Calculated properties

Within DFT (r2SCAN), Ga1 S1 Te1 [P21/c, monoclinic] is found to have a median photon energy hν for optical transitions of 1.913 eV.
Within r2SCAN-L, Ge3 Sr1 Te4 [Pm, monoclinic] is found to have a median photon energy hν for optical transitions of 2.481 eV.
Hf1 S4 Se2 Ti2 [P-3m1, trigonal] (in the HfZr2S4Se2 lattice) was studied in r2SCAN+D3(BJ), where its median photon energy hν for optical transitions equals 2.565 eV.
Within mTASK, Cs6 O1 Se2 [P-3m1, trigonal] (at 0.5 gigapascals) is found to have a median photon energy hν for optical transitions of 9.130 eV.